r2SCAN+rVV10 with HSE06 band edges gives trirutile zinc antimonate (101) on β-TeO₃(011̄2), lattice match 2 a valence-band edge of the film above that of the substrate of 0.894 eV and a conduction-band edge of the film above that of the substrate of 0.560 eV.

r2SCAN with HSE06 band edges gives a PbPt/amorphous alumina gate stack (remark: a learned potential made the glass; doubtful) a p-type SBH of 4.33 eV.

r2SCAN+rVV10 predicts that P63/mmc Ti2GaN(10-10) on F-43m InSb(110) has a minimum interfacial distance of 2.69 Å and an interfacial dipole of -0.522 eV.

r2SCAN+rVV10 gives the niobium(110)/spinel-structured magnesium aluminate (001) interface an equilibrium interfacial distance d_0 of 2.39 Å.

a dielectric-dependent hybrid with spin–orbit coupling gives SrGeO3/CaZrO3 on SrTiO3(001) a valence-band edge of the first layer above that of the second layer of 0.330 eV, a calculated energy gap of the first layer of 2.21 eV and a calculated energy gap of the second layer of 6.23 eV.

r2SCAN+rVV10 gives hexagonal magnesium(0001) on hexagonal Nb₅N₆(0001) an ideal work of separation of 1.91 J/m2, a minimum interfacial distance of 2.24 Å and a contact potential difference Φ(film) − Φ(substrate) of 0.312 eV.

r2SCAN+rVV10 gives Im-3m W(110) on Cm ScAl3N4(010) [wurtzite (11-20)] (remark: this method failed a lab check: work of separation) an ideal work of separation of 2.54 J/m2.

r2SCAN+rVV10 gives Fm-3m RbCl(100) on C2/c GdNbO4(110) an ideal work of separation of 0.624 J/m2, a minimum interfacial distance of 2.77 Å and an interfacial dipole of -0.0261 eV.